Calculated properties

When Mn5Al4Bi (P4/nmm) is calculated with r²SCAN (remark: the magnetic order is undecided), the net magnetic moment μ is 0.00 μB/atom.
When B6 Ge1 Li1 (No. 64) is calculated with r²SCAN+rVV10, the net magnetic moment μ is 0.00 μB/atom.
We ran r²SCAN+U on Cr1 Ga3 O6 (No. 38) and found that its net magnetic moment μ is 0.00 μB/atom.
When Al1 Ca1 N3 Sn1 (No. 8) is calculated with HSE, the net magnetic moment μ is 0.00 μB/atom.
We ran PBE0 on CaC2-type BaO2 and found that its net magnetic moment μ is 0.00 μB/atom.
We ran r²SCAN+rVV10 on Ba1 Cu1 In1 S3 (No. 8) and found that its net magnetic moment μ is 0.00 μB/atom.
We ran r²SCAN+rVV10 on Nb12 Se25 Ti1 (No. 160) (remark: the magnetic order is undecided) and found that its net magnetic moment μ is 0.10 μB/atom.
We ran r²SCAN on Hf(CO3)2 (P21/c) and found that its net magnetic moment μ is 0.00 μB/atom.
We ran r²SCAN+U on Ag1 B1 Cu5 Ge5 O18 (No. 1) (remark: the magnetic order is undecided) and found that its net magnetic moment μ is 0.03 μB/atom.
When Al1 Ba1 F1 O4 Si1 (No. 14) is calculated with r²SCAN, the net magnetic moment μ is 0.00 μB/atom.
When Ba2 Ge1 O4 (No. 62) is calculated with r²SCAN, the net magnetic moment μ is 0.00 μB/atom.
When B8 Hf1 In6 Ni1 O24 (No. 148) is calculated with r²SCAN (remark: the magnetic order is undecided), the net magnetic moment μ is 0.05 μB/atom.